Simulation summary

According to GGA-PBEsol, CdO$_8$S$_2$Sr [P$\bar{3}$m1] has a G$_{VRH}$ of 21.18 GPa, a Hill-averaged Young's modulus of 57.61 GPa, a single-crystal elastic constant C11 of 113.5 GPa, a single-crystal elastic constant C12 of 59.49 GPa and a single-crystal elastic constant C13 of 45.81 GPa.